Q: What does PBEsol+DMFT give for TaCo3 [Pmmn]?
A: The calculated electronic band gap is 0.00 eV.